Simulation summary

ZrC (Fm-3m), stretched along [111], otherwise unconstrained by DFT (r2SCAN) => separation of the zirconium–carbon neighbours most extended by the load at 0% applied tensile strain 2.356 Å, separation of the zirconium–carbon neighbours most extended by the load at 1% applied tensile strain 2.361 Å, separation of the zirconium–carbon neighbours most extended by the load at 2.5% applied tensile strain 2.368 Å, separation of the zirconium–carbon neighbours most extended by the load at 5% applied tensile strain 2.382 Å, separation of the zirconium–carbon neighbours most extended by the load at 7.5% applied tensile strain 2.397 Å, separation of the zirconium–carbon neighbours most extended by the load at 10% applied tensile strain 2.413 Å
tetragonal (P42/nmc) HfO2 with Eu on 12.5% of the cation sites and compensating vacancies on 3.12% of the O sites, stress-free, one quasi-random Hf28Eu4O62 cell by HSE06 on r²SCAN+rVV10 geometries (remark: not checked against measurements; the tetragonal cell is distorted, and is tetragonal only on average; 4f levels left out) => calculated E_g (counting any defect levels) 5.93 eV
amorphous In-Ga-Zn oxide (In:Ga:Zn = 3:2:1), O atom (bonded to 2 In and 2 Ga; 4.00 Å from the defect) at an O vacancy with one H 6.8 Å away (charge +1; as H on metal; the missing O was bonded to 2 In, 1 Ga and 1 Zn; the metals nearest to the vacant site are Zn at 1.9 Å, In at 1.9 Å, Ga at 2.3 Å, In at 2.5 Å and In at 3.4 Å) by DFT (r2SCAN) (remark: not checked against measurements; a learned potential made the glass; includes a lasting rearrangement of the glass; without the cell's charged background, about 0.2 eV higher per unit of positive charge; with the core hole its sign may differ) => initial-state contribution to the O 1s binding energy shift from the average over O atoms in the defect-free film 0.82 eV, defect-induced initial-state shift in the O 1s binding energy of the same atom 0.31 eV
bare InP(110) surface, O atom (in O3Ru; bonded to Ru, and to P of the surface) of reacted RuO4 (split into O3Ru (on In and P) and O (on In and P)), θ = 0.68 nm⁻² by HSE06 ΔSCF on r²SCAN+rVV10 geometries (remark: its lab check passed, but had no case like this; other products may be lower) => E_B(O 1s) (adsorbate-free surface E_vac = 0, calibrated to one experimental line) 535.98 eV
oxygen vacancy in amorphous indium–zinc oxide (In:Zn atomic ratio 1:3), average of all samples by r²SCAN + transition-state theory (remark: a learned potential made the glass; not checked against measurements) => log10 of the defect diffusion coefficient in cm²/s at 100 °C, with the Fermi level at the CBM and trapping at charge 0 -18.9, log10 of the defect diffusion coefficient in cm²/s at 200 °C, with the Fermi level at the CBM and trapping at charge 0 -15.1, log10 of the defect diffusion coefficient in cm²/s at 300 °C, with the Fermi level at the CBM and trapping at charge 0 -12.7, log10 of the defect diffusion coefficient in cm²/s at 400 °C, with the Fermi level at the CBM and trapping at charge 0 -11.1
V_S+NH defect near the interface of a-HfO₂ on single-layer WS₂, at a depth of 1.5 Å in single-layer WS₂ from interface 1 by HSE06+D3(BJ) (remark: one site in one model; the passivant doesn't stay bonded at the defect; includes a wider rearrangement of the stack; not checked against measurements) => passivation reaction energy (negative if exothermic) exchanging atoms with N2 molecules and H2 molecules (Fermi level at mid-gap of monolayer WS2) -3.58 eV, passivation reaction energy (negative if exothermic) from NH3, releasing H2 (Fermi level at mid-gap of monolayer WS2) -2.46 eV
interstitial H near the interface of nitrided SiO2 on Si(110), 0.5 Å into the amorphous SiO2 from interface 1, bonded to 1 N at charge +1, bonded to 1 Si at charge -1 by hybrid DFT (HSE06) (remark: one site in one model) => net spin magnetic moment in charge state +1 0.00 μB, nearest-neighbour distance of the H atom (H–N), q = +1 1.031 Å, IAO charge of the H atom, charge state +1 0.32 e
MoP (P-6m2), suspended 1.66 nm diameter [10-10]-oriented nanowire, 84-atom Mo₄₂P₄₂ repeat unit by RPBE on rescaled r²SCAN geometries (remark: not checked against measurements) => energy per atom relative to the bulk crystal at 0 K 0.471 eV atom⁻¹, (E − E_bulk)/A at 0 K (A the nominal surface area) 2.14 J/m²
Ga-Zn-O in the amorphous phase (Ga:Zn at. ratio 1:1), Zn atom (bonded to 4 O; 3.10 Å from the defect) at interstitial H (charge +1; as a hydroxyl; nearest metals Ga at 2.4 Å, Zn at 2.5 Å, Ga at 2.6 Å, Zn at 3.1 Å and Zn at 3.1 Å) by HSE06 on r²SCAN geometries (remark: such values missed their lab check; a learned potential made the glass; includes a lasting rearrangement of the glass) => ⁶⁷Zn quadrupolar coupling constant C_Q 30.8 MHz
HfSiO₄ (I4₁/amd), nearest-neighbor Hᵢ–Y_Hf pair, charge 0, atom: Y with 8 O at 2.15 to 2.40 Å and 1 H at 2.53 Å, part of the defect by r²SCAN ΔSCF (remark: such values missed their lab check, which had only other elements) => Y 3d core-level binding energy shift relative to substitutional Y on the Hf site in charge state -1 0.52 eV, initial-state contribution to the Y 3d core-level shift relative to substitutional Y on the Hf site in charge state -1 0.54 eV, final-state component of the Y 3d CLS (vs. Y_Hf with q = -1) -0.02 eV
excess In atom in non-crystalline Ru₇₀Ta₃₀, relaxed from the largest voids, site-averaged by RPBE on r²SCAN geometries (remark: the same calculation in r2SCAN missed its lab check; a learned potential made the glass; other atoms move most in some hops; single hops understate the barrier to diffusion) => single-hop diffusion barrier, easiest hop 1.67 eV
α-cristobalite SiO2(101) with 4.9 single silanols per nm², reaction O-BCl2* + H2 → O-BHCl* + HCl (co-reactant's ligand exchange; following O-H* + BCl3 → O-BCl2* + HCl; the grafted B is bonded to one O of the surface), 1.63 nm² cell by r²SCAN+rVV10 => pre-reaction HOMO level of the slab relative to E_vac -8.25 eV, vacuum-aligned lowest empty level of the slab before the surface reaction -1.65 eV, Δμ_⊥ per cell (TS minus unreacted surface, positive toward vacuum) 0.04 e Å
Mo (Im-3m), Bᵢ, supercell, N_sites = 108 by DFT (r2SCAN) => largest eigenvalue of the elastic dipole tensor 28.1 eV
GaN, nearest-neighbor Sc_Ga–Mn_Ga pair, charge -1, spin 5/2, about Cs symmetry, nucleus: Ga with 4 N at 1.90 to 1.96 Å, 3.18 Å from the atom with the most spin, mean of 2 alike by hybrid DFT (HSE06) (remark: the isotropic part lacks core polarization) => smallest-magnitude principal value of the ⁶⁹Ga hyperfine tensor 7.19 MHz, intermediate-magnitude principal value of the ⁶⁹Ga hyperfine tensor 8.05 MHz, principal value of A(⁶⁹Ga) with the greatest magnitude 9.28 MHz
TaC (Fm-3m), sodium diffusion via vacancies, occupying the Ta lattice site, associated with a missing Ta atom by optB86b-vdW on r²SCAN geometries (remark: the same calculation in r2SCAN missed its lab check) => activation energy for diffusion with a frozen-in vacancy concentration 5.51 eV
H-terminated Si(100)-(2×1) with one H per dimer atom, reaction Si-H* + Al(NMe2)3 → Si-Al(NMe2)2* + HNMe2 (ligand exchange on a hydrogen-ended surface), periodic cell with a 1.18 nm² cross section by HSE06-D3(BJ)//r²SCAN+rVV10 with a ωB97M-V cluster correction (remark: not checked against measurements) => activation energy E_a measured from the adsorbed state 0.93 eV, E(TS) − E(separated reactants) 0.22 eV, reverse barrier from the adsorbed products 1.64 eV, overall energy barrier including desorption (largest rise from any state to a subsequent one) 1.43 eV
amorphous In-Zn oxide (In:Zn = 2:1), O atom (bonded to 3 In and 1 Zn at 2.10 to 2.27 Å), defect-free, quenched sample 6 by LAK on r²SCAN geometries (remark: such values missed their lab check; a learned potential made the glass) => ¹⁷O quadrupolar coupling constant C_Q 1.85 MHz
Ni₂Al₃ (P-3m1), nearest-neighbor V_Al–Oᵢ pair, Al vacancy on the 2d site by LAK + defect scattering theory (remark: not checked against measurements; only metastable, as the same atoms are lower as a pair) => Δρ_0,avg/c in the dilute limit 33.0 μΩ cm per at.%
Fe on Ga's site with added H near the interface of amorphous SiO2 on amorphous InGaZnO4, 2.6 Å into the amorphous InGaZnO4 from interface 1 by HISS (remark: one site in one model; shallow levels aren't counted; includes a wider rearrangement of the stack) => stable defect charge at E_F − E_V = 0, with E_V that of a-InGaZnO₄ 3 e, stable charge state with the Fermi level at the conduction band minimum of a-InGaZnO₄ 0.00 e
Ga-Zn-O in the amorphous phase (Ga:Zn at. ratio 1:2), Zn atom (bonded to 4 O; 3.77 Å from the defect) at interstitial H (charge +1; as a hydroxyl; nearest metals Zn at 2.3 Å, Zn at 2.4 Å, Ga at 2.5 Å, Zn at 2.8 Å and Zn at 3.0 Å) by LAK on r²SCAN geometries (remark: such values missed their lab check; a learned potential made the glass) => ⁶⁷Zn quadrupolar coupling constant C_Q 21.9 MHz
vapor-phase conversion of WOF₄ and SiCl₃ into WOF₃ and SiCl₃F by an abstraction mechanism by transition-state theory with Eckart tunneling on r²SCAN-D4//ωB97X-D3(BJ) (remark: not checked against measurements; strong spin-orbit coupling is left out) => log10(k_∞/cm³ molecule⁻¹ s⁻¹) at 100 °C -16.9, log10(k_∞/cm³ molecule⁻¹ s⁻¹) at 200 °C -16.5, log10(k_∞/cm³ molecule⁻¹ s⁻¹) at 300 °C -16.2, log10(k_∞/cm³ molecule⁻¹ s⁻¹) at 400 °C -15.9
reaction RhCp(CO)2* + O* → Rh(CO)2* + cyclo[CH(O)CHCHCHCH]* on Rh(100) by rev-vdW-DF2 (remark: this method missed its lab check; an adsorbate's ring lies on the surface, and has nearly left its metal; the path's real top is probably higher; only an estimate, as no saddle converged) => activation barrier from reactants adsorbed at infinite separation 1.12 eV
the reaction TiBr4* → TiBr3* + Br* on Al-terminated Al3Ti(110) precovered with 3.6 CH3CH(CH2)CH3 per nm², 1.4 nm² cell by harmonic transition-state theory on optB88-vdW//rev-vdW-DF2 (remark: the same calculation in rev-vdW-DF2 missed its lab check on clean surfaces' barriers; the program warned about an electronic state; an adsorbed state may be short-lived; the layer rearranges into a higher form than its reference, and a lower one may exist; may be too fast, as any rise to the separated fragments isn't counted) => log10 k_f(200 °C) in s⁻¹ -2.2, log10 k_f(300 °C) in s⁻¹ 0.2, log10 k_f(400 °C) in s⁻¹ 1.9
Ga₂O₃ in the amorphous state, O atom (bonded to 3 Ga; 2.65 Å from the defect) at an O vacancy holding two H (charge +2; as one H on metal and a hydroxyl; the missing O was bonded to 3 Ga; nearest metals Ga at 1.8 Å, Ga at 1.9 Å, Ga at 2.3 Å, Ga at 3.0 Å and Ga at 3.7 Å) by HSE06 on r²SCAN geometries (remark: such values missed their lab check; a learned potential made the glass) => ¹⁷O quadrupolar coupling constant C_Q 7.06 MHz